Simulation summary

Task: estimate the ωB97M-V/SMD//B3LYP-D4 result for aqueous Sn-O scission with HF2⁻ as the etching species (Sn(OH)3-OSn(OH)3 cluster for SnO2) (3 further explicit waters, etchant at 1 mol/L, a path on which the metal first binds the new group) (remark: this method missed its lab check; includes the metal's uptake of water; the metal may hold too few waters; forms with a further bridge, which can be much lower, were left out).
Answer: electronic energy of the product complex relative to the isolated reactants -188.0 kJ/mol

Task: estimate the ωB97M-V/SMD//B3LYP-D4 result for Si-Si bond cleavage in Si(SiH3)(OH)2-SiH3 (a cluster model of silicon) by NH2O⁻ in aqueous solution (3 further explicit waters, etchant at 1 mol/L, associative path) (remark: this method missed its lab check).
Answer: electronic energy of the product complex relative to the isolated reactants -183.8 kJ/mol

Task: estimate the ωB97M-V/SMD//B3LYP-D4 result for the splitting of the SiF2-Si bond by H2O at a (100)-type edge atom of a water-solvated ten-atom silicon cage with dangling bonds saturated by hydrogen (3 further explicit waters, in pure water, associative path) (remark: this method missed its lab check).
Answer: electronic energy of the product complex relative to the isolated reactants -123.0 kJ/mol

Task: estimate the ωB97M-V/SMD//B3LYP-D4 result for the aqueous cleavage of the Si-Si bond of Si(AsH2)(SiH3)(OH)-SiH3 (a cluster model of silicon with arsenic) by OH⁻ (3 further explicit waters, etchant at 1 mol/L, associative path) (remark: this method missed its lab check).
Answer: electronic energy of the product complex relative to the isolated reactants -163.3 kJ/mol

Task: estimate the ωB97M-V/SMD//B3LYP-D4 result for Ge-Si hydrolysis aided by F⁻ (aqueous, SiGe modeled as the cluster Ge(SiH3)(OH)2-SiH3) (3 further explicit waters, etchant at 1 mol/L, associative path) (remark: this method missed its lab check).
Answer: electronic energy of the product complex relative to the isolated reactants -68.0 kJ/mol

Q: What does ωB97M-V/SMD//B3LYP-D4 give for the aqueous cleavage of the Ge-Ge bond of Ge(GeH3)(OH)2-GeH3 (a cluster model of germanium) by HF with H3O⁺ (3 further explicit waters, etchant at 1 mol/L, its parts already together, associative path) (remark: this method missed its lab check)?
A: The electronic energy of the product complex relative to the isolated reactants is -76.0 kJ/mol.

Q: What does ωB97M-V/SMD//B3LYP-D4 give for the reaction of the F⁻ anion with SiH2(OH)–Ge(SiH3)3 (model compound for SiGe) that cleaves the Si–Ge linkage in water (3 further explicit waters, etchant at 1 mol/L, associative path) (remark: this method missed its lab check)?
A: The electronic energy of the product complex relative to the isolated reactants is -104.0 kJ/mol.

Q: What does ωB97M-V/SMD//B3LYP-D4 give for the aqueous cleavage of the Si-N bond of Si(NH2)3-NHSi(OH)3 (a cluster model of silicon nitride) by acid hydrolysis with H3O⁺ (3 further explicit waters, etchant at 1 mol/L, associative path) (remark: this method missed its lab check)?
A: The electronic energy of the product complex relative to the isolated reactants is -225.5 kJ/mol.

Q: What does ωB97M-V/SMD//B3LYP-D4 give for H3O⁺-assisted hydrolysis of Si(NH2)3–CH2SiH3 (a cluster mimicking SiCN) at the Si–C bond in water (3 further explicit waters, etchant at 1 mol/L, associative path) (remark: this method missed its lab check)?
A: The electronic energy of the product complex relative to the isolated reactants is -251.4 kJ/mol.

Q: What does ωB97M-V/SMD//B3LYP-D4 give for the aqueous cleavage of the Si-N bond of Si(SiH3)(NH2)2-NHSiH3 (a cluster model of silicon-rich nitride) by HF (3 further explicit waters, etchant at 1 mol/L, associative path) (remark: this method missed its lab check)?
A: The electronic energy of the product complex relative to the isolated reactants is -143.1 kJ/mol.

Q: What does ωB97M-V/SMD//B3LYP-D4 give for the aqueous cleavage of the Si-O bond of Si(OH)3-OB(OH)3⁻ (a cluster model of borosilicate glass) by F⁻ (3 further explicit waters, etchant at 1 mol/L, associative path) (remark: this method missed its lab check; continuum solvation is poor at so high a charge)?
A: The electronic energy of the product complex relative to the isolated reactants is -37.6 kJ/mol.

Task: estimate the ωB97M-V/SMD//B3LYP-D4 result for Si–Si bond cleavage by aqueous HF2⁻ at the (100)-like Si(OH)2-Si edge site of the H-terminated Si10 cage cluster (3 further explicit waters, etchant at 1 mol/L, associative path) (remark: this method missed its lab check).
Answer: electronic energy of the product complex relative to the isolated reactants -150.6 kJ/mol

Q: What does ωB97M-V/SMD//B3LYP-D4 give for the aqueous cleavage of the Si-O bond of Si(OH)2F-OH by HF with H3O⁺ (3 further explicit waters, etchant at 1 mol/L, its parts already together, associative path) (remark: this method missed its lab check)?
A: The electronic energy of the product complex relative to the isolated reactants is -72.3 kJ/mol.

Q: What does ωB97M-V/SMD//B3LYP-D4 give for the aqueous cleavage of the Si-Si bond of Si(SiH3)2(OH)-SiH3 (a cluster model of silicon) by HF2⁻ (2 further explicit waters, etchant at 1 mol/L, associative path) (remark: this method missed its lab check)?
A: The electronic energy of the product complex relative to the isolated reactants is -154.1 kJ/mol.

Q: What does ωB97M-V/SMD//B3LYP-D4 give for the aqueous cleavage of the Si-O bond of Si(OH)3-OB(OH)3⁻ (a cluster model of borosilicate glass) by water (3 further explicit waters, in pure water, associative path) (remark: this method missed its lab check)?
A: The electronic energy of the product complex relative to the isolated reactants is -51.7 kJ/mol.

Task: estimate the ωB97M-V/SMD//B3LYP-D4 result for the aqueous cleavage of the Ga-O bond of Ga(OH)2(H2O)-OIn(OH)2(H2O) (a cluster model of an oxide of In, Ga, Zn or Sn, such as IGZO or ITO) by HF with H3O⁺ (3 further explicit waters, etchant at 1 mol/L, its parts already together, a path on which the metal first binds the new group) (remark: this method missed its lab check; includes the metal's uptake of water; the metal may hold too few waters; forms with a further bridge, which can be much lower, were left out).
Answer: electronic energy of the product complex relative to the isolated reactants -169.2 kJ/mol

Task: estimate the ωB97M-V/SMD//B3LYP-D4 result for the aqueous hydrolysis of the Si-N bond of Si(NH2)3-NH2 (Si3N4 cluster model) assisted by ethylenediamine (EDA) (3 further explicit waters, etchant at 1 mol/L, associative path) (remark: this method missed its lab check).
Answer: electronic energy of the product complex relative to the isolated reactants -92.0 kJ/mol

Q: What does ωB97M-V/SMD//B3LYP-D4 give for the bond-cleaving attack of HF, accompanied by H3PO4, on the Si–N bond of the Si3N4 cluster model Si(NHSiH3)3-NH2 in water (3 further explicit waters, etchant at 1 mol/L, its parts already together, associative path) (remark: this method missed its lab check)?
A: The electronic energy of the product complex relative to the isolated reactants is -152.3 kJ/mol.

Task: estimate the ωB97M-V/SMD//B3LYP-D4 result for Si-Si bond cleavage in SiH2(OH)-SiH3 (a cluster model of silicon) by OH⁻ in aqueous solution (3 further explicit waters, etchant at 1 mol/L, associative path) (remark: this method missed its lab check).
Answer: electronic energy of the product complex relative to the isolated reactants -170.1 kJ/mol

Q: What does ωB97M-V/SMD//B3LYP-D4 give for the combined attack of HF and H3O⁺ on a Ge(SiH3)(OH)2-SiH3 cluster representing SiGe with Ge–Si bond rupture in aqueous medium (3 further explicit waters, etchant at 1 mol/L, its parts already together, associative path) (remark: this method missed its lab check)?
A: The electronic energy of the product complex relative to the isolated reactants is -88.8 kJ/mol.

Q: What does ωB97M-V/SMD//B3LYP-D4 give for Si–N bond cleavage in Si(NH2)2(OH)-NHSiH3 (a silicon nitride cluster model) by HF2⁻ with NH4⁺ in aqueous solution (3 further explicit waters, etchant at 1 mol/L, its parts already together, associative path) (remark: this method missed its lab check)?
A: The electronic energy of the product complex relative to the isolated reactants is -129.2 kJ/mol.

Q: What does ωB97M-V/SMD//B3LYP-D4 give for the aqueous cleavage of the Ga-P bond of GaCl2(H2O)-PH2 (a cluster model of GaP) by HCl (3 further explicit waters, etchant at 1 mol/L, its parts already together, a path on which the metal first binds the new group) (remark: this method missed its lab check; includes the metal's uptake of water; the metal may hold too few waters)?
A: The electronic energy of the product complex relative to the isolated reactants is -81.5 kJ/mol.

Q: What does ωB97M-V/SMD//B3LYP-D4 give for HF attack on a Si(OH)3-OGe(OH)3 cluster representing oxidized SiGe with Si–O bond rupture in aqueous medium (3 further explicit waters, etchant at 1 mol/L, associative path) (remark: this method missed its lab check)?
A: The electronic energy of the product complex relative to the isolated reactants is -72.3 kJ/mol.

Task: estimate the ωB97M-V/SMD//B3LYP-D4 result for HCl-mediated Nb–O bond scission in the Nb2O5 model cluster NbO(OH)2-ONbO(OH)2 in water (3 further explicit waters, etchant at 1 mol/L, its parts already together, a path on which the metal first binds the new group) (remark: this method missed its lab check; includes the metal's uptake of water; the metal may hold too few waters; forms with a further bridge, which can be much lower, were left out).
Answer: electronic energy of the product complex relative to the isolated reactants -81.9 kJ/mol

Q: What does ωB97M-V/SMD//B3LYP-D4 give for OH⁻-mediated Si–N bond breaking in the Si(NHSiH3)2F-NHSiH3 cluster model of silicon nitride in water (3 further explicit waters, etchant at 1 mol/L, associative path) (remark: this method missed its lab check)?
A: The electronic energy of the product complex relative to the isolated reactants is -101.9 kJ/mol.

Q: What does ωB97M-V/SMD//B3LYP-D4 give for the aqueous cleavage of the Si-Si bond of Si(OH)3-SiH2OH (a cluster model of silicon) by HF2⁻ (3 further explicit waters, etchant at 1 mol/L, associative path) (remark: this method missed its lab check)?
A: The electronic energy of the product complex relative to the isolated reactants is -203.3 kJ/mol.

Q: What does ωB97M-V/SMD//B3LYP-D4 give for the aqueous cleavage of the Si-O bond of Si(OSiH3)(OH)2-OSiH3 (a cluster model of SiO2) by water (helped by H2SO4) (3 further explicit waters, etchant at 1 mol/L, its parts already together, associative path) (remark: this method missed its lab check)?
A: The electronic energy of the product complex relative to the isolated reactants is -25.0 kJ/mol.

Task: estimate the ωB97M-V/SMD//B3LYP-D4 result for the wet-etch step in which aqueous HF2⁻ and NH4⁺ together break the Si-O bond of the SiO2 model Si(OSiH3)F2-OSiH3 (3 further explicit waters, etchant at 1 mol/L, its parts already together, associative path) (remark: this method missed its lab check).
Answer: electronic energy of the product complex relative to the isolated reactants -82.1 kJ/mol

Task: estimate the ωB97M-V/SMD//B3LYP-D4 result for the aqueous cleavage of the Ti-N bond of Ti(OH)3-NHTi(OH)3 (a cluster model of the oxidised surface of a nitride of Ti) by HO2⁻ (keeping its O-O bond) (3 further explicit waters, etchant at 1 mol/L, a path on which the metal first binds the new group) (remark: this method missed its lab check; includes the metal's uptake of water; the metal may hold too few waters; forms with a further bridge, which can be much lower, were left out).
Answer: electronic energy of the product complex relative to the isolated reactants -200.2 kJ/mol

Q: What does ωB97M-V/SMD//B3LYP-D4 give for the aqueous cleavage of the Si-Si bond of Si(SiH3)2(OH)-SiH3 (a cluster model of silicon) by HF (6 further explicit waters, etchant at 1 mol/L, associative path) (remark: this method missed its lab check)?
A: The electronic energy of the product complex relative to the isolated reactants is -135.8 kJ/mol.

Q: What does ωB97M-V/SMD//B3LYP-D4 give for the aqueous cleavage of the Si-Si bond of SiH3-SiH3 (a cluster model of silicon) by OH⁻ with N(CH3)4⁺ (3 further explicit waters, etchant at 1 mol/L, its parts already together, associative path) (remark: this method missed its lab check)?
A: The electronic energy of the product complex relative to the isolated reactants is -128.7 kJ/mol.

Task: estimate the ωB97M-V/SMD//B3LYP-D4 result for the aqueous cleavage of the Si-O bond of Si(CH=CH2)(OH)2-OSiH3 (a cluster model of a low-k film or a silane's monolayer) by HF with H3O⁺ (3 further explicit waters, etchant at 1 mol/L, its parts already together, associative path) (remark: this method missed its lab check).
Answer: electronic energy of the product complex relative to the isolated reactants -64.8 kJ/mol